Ru<sub>3</sub>Al<sub>2</sub>Ge<sub>2</sub> (I4/mmm, no. 139) was studied in DFT-r2SCAN, where its calculated density equals 8.62 g/cc, its decomposition energy ΔE<sub>d</sub> (compound minus competing phases) equals 49 meV/atom, its cohesive energy E<sub>c</sub> equals 5.33 eV/atom and its DOS at the Fermi level equals 0.29 per eV per atom.

Within DFT-r2SCAN, Hf<sub>3</sub>NbSi<sub>4</sub>As<sub>4</sub> (Pmma, no. 51) is found to have a calculated density of 8.33 g/cc, a decomposition energy ΔE<sub>d</sub> (compound minus competing phases) of 17 meV/atom, a cohesive energy E<sub>c</sub> of 5.36 eV/atom and a DOS at the Fermi level of 0.28 per eV per atom.

Mn<sub>3</sub>InC (Pm-3m, no. 221) was studied in DFT-r2SCAN, where its calculated density equals 7.10 g/cc, its cohesive energy E<sub>c</sub> equals 4.05 eV/atom and its DOS at the Fermi level equals 0.467 per eV per atom.

Cs<sub>4</sub>Mg<sub>3</sub>F<sub>10</sub> (I4/mmm, no. 139) was studied in r²SCAN+rVV10, where its calculated density equals 4.88 g/cc and its cohesive energy E<sub>c</sub> equals 4.50 eV/atom.

V<sub>3</sub>WC<sub>4</sub> (Pm-3m, no. 221) was studied in DFT-r2SCAN, where its calculated density equals 8.55 g/cc, its decomposition energy ΔE<sub>d</sub> (compound minus competing phases) equals 139 meV/atom, its cohesive energy E<sub>c</sub> equals 6.91 eV/atom and its DOS at the Fermi level equals 0.46 per eV per atom.

LaNb<sub>2</sub>Al<sub>4</sub> (I4/mmm, no. 139) was studied in DFT-r2SCAN, where its calculated density equals 5.29 g/cc, its decomposition energy ΔE<sub>d</sub> (compound minus competing phases) equals 64 meV/atom, its cohesive energy E<sub>c</sub> equals 4.85 eV/atom and its DOS at the Fermi level equals 0.89 per eV per atom.

Within SCAN, cubic MnV<sub>2</sub>O<sub>4</sub> is found to have a calculated density of 4.84 g/cc. When it is measured, the density is 4.76 g/cm³ (cubic spinel, pycnometry).

BaTh2N3 (P-3m1) (no spin) was studied in DFT-r2SCAN, where its calculated density equals 9.32 g/cc, its cohesive energy E<sub>c</sub> equals 6.26 eV/atom and its DOS at the Fermi level equals 0.256 per eV per atom.

Within r²SCAN+rVV10, La6TeI10 (P-1) is found to have a calculated density of 5.26 g/cc, a decomposition energy ΔE<sub>d</sub> (compound minus competing phases) of 37 meV/atom and a cohesive energy E<sub>c</sub> of 4.11 eV/atom.

MgBeSi<sub>2</sub>P<sub>4</sub> (I-4, no. 82) was studied in DFT-r2SCAN, where its calculated density equals 2.36 g/cc, its decomposition energy ΔE<sub>d</sub> (compound minus competing phases) equals 52 meV/atom and its cohesive energy E<sub>c</sub> equals 3.99 eV/atom.

HgHfN<sub>2</sub> (R-3m, no. 166) was studied in r²SCAN+rVV10, where its calculated density equals 11.38 g/cc, its decomposition energy ΔE<sub>d</sub> (compound minus competing phases) equals 280 meV/atom and its cohesive energy E<sub>c</sub> equals 5.12 eV/atom.

LaYS<sub>4</sub> (P2<sub>1</sub>, no. 4) was studied in rev-vdW-DF2, where its calculated density equals 4.63 g/cc and its decomposition energy ΔE<sub>d</sub> (compound minus competing phases) equals 8 meV/atom.